Computed values

According to DFT-HSE06, the (100) surface of Ti-Ga compound Ti2Ga5 (space group P4/mbm) (thickness t = 4.5 Å) has a density of states within about 0.2 eV of the Fermi level of 0.682 states/eV per atom.

At the HSE06+D3 level, an ultrathin sheet of copper zirconium sulfide (Cu2ZrS3) (space group P21/m) (2 monolayers) (remark: doubtful: the cells may differ in a second way, such as a distortion that only some of them made, so their differences needn't come from the stated change) shows a cleavage energy of 0.35 J/m2.

At the SCAN+rVV10 level, a neutral Sn vacancy in NiAlSn (space group F-43m) (24-atom cell, from the pure elements) (remark: doubtful: it includes the strain energy of another functional's geometry) shows a formation energy of 3.21 eV.

According to HSE03, an ultrathin sheet of Br1 Te1 Y1 (space group Pmmn) (2 monolayers) has an electron affinity of 3.94 eV.

According to DFT-HSE06, the (11-20) surface of CaZrP2 (space group R3m) (9.4 Å film) has an ionization potential of 3.99 eV.

According to DFT-PBEsol, Cu6 Se2 Te1 Y6 (space group P-62m) has a density of states within about 0.4 eV of the Fermi level of 0.641 states/eV per atom and an energy of mixing from Y2Cu2Te and Y2Cu2Se in the P-6m2 structure of 5.666 meV/atom.

At the r2SCAN+rVV10 level, a neutral Mg vacancy in Mg-Pt-Ni compound MgPt2Ni (space group P4/mmm) (32-atom cell, chemical potentials of the pure elements) (remark: doubtful: it includes the strain energy of another functional's geometry) shows a formation energy of 3.11 eV.

At the DFT-r2SCAN level, the (010) surface of double perovskite Sr2InReO6 (thickness t = 8.6 Å) shows an electron affinity of 3.79 eV.